Formula, System, Theory, Remark, "B 1s core ionization energy (relative to the vacuum level of the surface with no adsorbate, calibrated using one experimental peak) [eV]"
amorphous SiO2 with 4.1 OH groups/nm², "B atom (in BH2; bonded to 2 H, and to O of the surface) of reacted BH3 (split into BH2 (on O) and H (on Si)), coverage 0.69 × 10¹⁴ cm⁻²", HSE06 ΔSCF on r²SCAN+rVV10 geometries, "its lab check passed, but had no case like this; one small patch, and a learned potential made the glass; the surface is metastable, as it has a lower form; other products may be lower", 197.30
2×1-reconstructed Si(100) slab with both atoms of every dimer singly H-terminated, "B atom (bonded to 4 H, and to Si of the surface) of intact adsorbed BH3, coverage 0.85 × 10¹⁴ cm⁻²", HSE06 ΔSCF on r²SCAN+rVV10 geometries, "its lab check passed, but had no case like this", 192.80
bare monoclinic-phase HfO2 (-111) substrate, "B atom (in B2H6; bonded to 4 H, and to Hf of the surface) of reacted B2H6 (rearranged), coverage 0.76 × 10¹⁴ cm⁻²", r²SCAN ΔSCF on r²SCAN+rVV10 geometries, "its lab check passed, but had no case like this; other products may be lower", 193.59
amorphous Al2O3 with 7.2 OH groups/nm², "B atom (bonded to 3 F, and to O of the surface) of intact adsorbed BF3, coverage 0.90 × 10¹⁴ cm⁻²", r²SCAN ΔSCF on r²SCAN+rVV10 geometries, "its lab check passed, but had no case like this; one small patch, and a learned potential made the glass; the surface is metastable, as it has a lower form; a bond of the surface opens", 199.69